DFT results

PET-OMat-S (machine-learned potential) predicts that Ga4AlInN2As4 [P1] has a bulk modulus B_0 of 73 GPa.

GFN1-xTB (tight binding) gives GaAl4PAs4 [Imm2] a bulk modulus B_0 of 66 GPa.

PBEsol predicts that PbCaF4 [I41/amd] has a bulk modulus B_0 of 80 GPa.

HSE12s gives InGaAsBi [P3m1] a bulk modulus B_0 of 51 GPa.

r2SCAN predicts that Sr2Pb [Fm-3m] has a bulk modulus B_0 of 25 GPa.

LDA gives NaHSe [P2_1/m] a bulk modulus B_0 of 24 GPa.

MACE-MPA-0 (machine-learned potential) gives In4GaP3As2 [R3m] a bulk modulus B_0 of 60 GPa.

MACE-MPA-0 (machine-learned potential) gives Ag2Al2TeS3 [C2] a bulk modulus B_0 of 48 GPa.

PBEsol gives osmium selenide (Os2Se5) [C2/m] a bulk modulus B_0 of 45 GPa.

PET-OMAD-S+D3(BJ) (machine-learned potential) predicts that hafnium selenide (HfSe5) [Cmcm] has a bulk modulus B_0 of 38 GPa.

MACE-MPA-0 (machine-learned potential) predicts that NbRu2 intermetallic [Fd-3m] has a bulk modulus B_0 of 216 GPa.

PBEsol gives BeMn3Te4 [P3m1] (remark: not the ground state) a bulk modulus B_0 of 39 GPa.

PET-OMat-S+D3(BJ) (machine-learned potential) gives Mg3MnSe2Te2 [R3m] (remark: not the ground state) a bulk modulus B_0 of 43 GPa.

SevenNet-0 (machine-learned potential) predicts that Mg2CoSn intermetallic [P6_3/mmc] has a bulk modulus B_0 of 90 GPa.

PET-OMat-S (machine-learned potential) gives barium titanium nickel arsenide (BaTiNiAs2) [I-4m2] a bulk modulus B_0 of 60 GPa.

PET-OMat-S (machine-learned potential) gives silver magnesium aluminum oxide (AgMg2AlO4) [I-42m] a bulk modulus B_0 of 113 GPa.

SevenNet-0 (machine-learned potential) predicts that CoAsTe [Pmn2_1] has a bulk modulus B_0 of 94 GPa.

PET-MAD-S 1.6+D3(BJ) (machine-learned potential) predicts that ordered CaI0.5Cl1.5 [Cm] has a bulk modulus B_0 of 15 GPa.

MACE-MPA-0 (machine-learned potential) predicts that LaScOTe2 [P4/nmm] has a bulk modulus B_0 of 51 GPa.

SevenNet-0 (machine-learned potential) predicts that Zn2Sb2O7 [C2/m] has a bulk modulus B_0 of 60 GPa.

SevenNet-l3i5+D3(BJ) (machine-learned potential) gives B4CO4 [I-4] a bulk modulus B_0 of 251 GPa.

PBEsol predicts that Si6C4SnGe [Cm] has a bulk modulus B_0 of 109 GPa.

PBEsol predicts that CrPd2 [Fmmm] has a bulk modulus B_0 of 186 GPa.

PBEsol predicts that barium magnesium oxide (BaMg2O3) [Immm] has a bulk modulus B_0 of 115 GPa.

HSE06 gives gadolinium boride (Gd2B) [R-3m] a bulk modulus B_0 of 44 GPa.

PBEsol predicts that NbRh2 [Cmcm] has a bulk modulus B_0 of 258 GPa.

r2SCAN gives W2MoCr intermetallic [Fm-3m] a bulk modulus B_0 of 295 GPa.

PBEsol gives lithium calcium silicide (Li2CaSi) [F-43m] a bulk modulus B_0 of 37 GPa.

PET-MAD-S 1.6 (machine-learned potential) predicts that lithium thallium iodide (Li2TlI3) [P-4m2] has a bulk modulus B_0 of 16 GPa.

PBEsol gives BaScAgTe2Se [Cmcm] a bulk modulus B_0 of 47 GPa.

PET-OMAD-S (machine-learned potential) predicts that KLiSe [P4/nmm] has a bulk modulus B_0 of 25 GPa.

LDA predicts that MgRh2NiC [P4/mmm] has a bulk modulus B_0 of 227 GPa.